Calculated properties

Sr₇Mg₁₆PtO₂₄ (Fmm2) was studied in PBE0, where its cell volume per atom equals 12.4 A^3/atom.